First-principles data

Formula & Symmetry & System & Functional & Remark & Result \\
\hline
NbMoN (niobium molybdenum nitride) & P4/nmm & -1% equibiaxial strain in (001) & BLYP & - & calculated electronic band gap 0.00 eV \\
Al5P4Sb & I-4 & -4.5% equibiaxial strain in (001) & HSE & - & calculated direct gap E_g,dir 1.854 eV \\
SnGe3Si6 & Imm2 & +3% biaxial strain in the (100) plane, other dimensions held & HSE & - & calculated electronic band gap 0.56 eV \\
SrCd2SnSi (strontium cadmium tin silicide) & I4mm & - & PET-OMAD-S (machine-learned potential) & - & minimum optical phonon frequency ω_min at the Γ point (imaginary modes negative) -27.57 1/cm \\
BaCdMoO6Sr & F-43m & at the lattice parameters of BaSrZnMoO6 & r²SCAN & - & minimum optical phonon frequency ω_min at the Γ point (imaginary modes negative) -187.8 1/cm; mean electronic dielectric constant ε_∞ 4.718; orientationally averaged refractive index in the long-wavelength limit 2.172; Δn (n_e − n_o) 0.000 \\
CdCl2O2PbSn & Cm & - & BEEF-vdW & - & electron effective mass 0.58 m0 \\
GeNTi2 & P63/mmc & - & TM & - & mean density of states in a window of roughly ±0.2 eV centred on E_F 0.473 states/eV per atom \\
CdHg2ZnS4 (cadmium mercury zinc sulfide) & Cm & uniaxial strain ε = -0.5% along [100] & r²SCAN & without LO-TO splitting & ω_max(Γ) 314 1/cm \\
AlGa5P3Sb3 & P3m1 & - & r²SCAN & - & formation energy per atom -0.33 eV/atom \\
NbTiSb (niobium titanium antimonide) & P4/nmm & - & PET-MAD-S 1.6 (machine-learned potential) & - & minimum optical phonon frequency ω_min at the Γ point (imaginary modes negative) 56.25 1/cm \\
ZrVI6 & P-31m & at 8 GPa & r2SCAN+D3(BJ) & not the ground state & calculated electronic band gap 0.25 eV \\
HgNaO4Sb & I-4 & - & GAM & - & electron effective mass 0.39 m0 \\
InSc3SeTe5 & R3m & - & rev-vdW-DF2 & doubtful: it includes the strain energy of another functional's geometry & formation energy per atom -0.99 eV/atom \\
AgZn2I5 & P1 & - & r²SCAN & - & calculated electronic band gap 2.86 eV \\
KBiO2 (potassium bismuth oxide) & C2/c & +3% biaxial strain parallel to (010), zero out-of-plane strain & r²SCAN & - & calculated electronic band gap 2.18 eV \\
MgZrRuRh & P4mm & - & PET-OMat-S (machine-learned potential) & - & minimum optical phonon frequency ω_min at the Γ point (imaginary modes negative) 127.3 1/cm \\
V-Pd-Au compound VPd2Au & P4/mmm & +1.5% strain along [100], no Poisson relaxation & SevenNet-0 (machine-learned potential) & - & total energy per atom referenced to zero strain 2.797 meV atom⁻¹; uniaxial stress (tension positive) 3.770 GPa \\
Pd3In & Pm-3m & +0.75% biaxial strain in the (111) plane & GGA-PBEsol & - & calculated electronic band gap 0.00 eV \\
AgCd2GaTe4 & I-42m & - & HSE & - & calculated electronic band gap 1.34 eV \\
AgFNa2Po & P4/mmm & - & r²SCAN & - & mean density of states in a window of roughly ±0.4 eV centred on E_F 0.069 states/eV per atom \\
Rb3Cr3Te5S & Cm & - & GGA-PBEsol & - & magnetic moment per atom 0.75 μB per atom \\
S3TeW2 & Imm2 & - & TASK & - & calculated electronic band gap 0.33 eV \\
InGaP2 & Cmmm & - & r2SCAN+D3(BJ) & - & ε(0) 11.2 \\
SnGe3Te4 & P3m1 & - & DFT-LDA & - & volume 29.6 Å^3/atom \\
CuInSnTe4 (copper indium tin telluride) & I-4 & - & DFT-LDA & - & G_H 17.52 GPa; isotropic Young's modulus in the Voigt–Reuss–Hill (VRH) scheme 44.36 GPa; C11 46.81 GPa; C12 21.57 GPa; C13 25.23 GPa; C33 47.02 GPa \\
Ca-Y-Cu-Au compound CaY2Cu2Au & I4mm & - & r2SCAN+D3(BJ)-ATM & - & mean density of states in a window of roughly ±0.4 eV centred on E_F 0.595 states/eV per atom \\
PbSi3 & C2/m & - & r²SCAN & - & volume 24.3 Å^3/atom \\
Ir-Cu-Al compound Ir5CuAl4 & P4/mmm & - & GGA-PBEsol & without LO-TO splitting & ω_max(Γ) 451 1/cm \\
Hf2IrCo3 & R-3m & - & WC & - & mean density of states in a window of roughly ±0.2 eV centred on E_F 1.135 states/eV per atom; spin polarisation near the Fermi level -30.22 %; largest local spin magnetic moment μ_spin 1.012 μ_B \\
AgAuC6CuNa3 & Cm & - & optB88-vdW & - & formation energy per atom 0.29 eV/atom \\
Ge2MnSe4 & R-3m & - & SOGGA & doubtful: it includes the strain energy of another functional's geometry & formation energy per atom -0.31 eV/atom \\
Mg6GeO8 & Fm-3m & - & G0W0+BSE & - & BSE refractive index at 589 nm 1.742 \\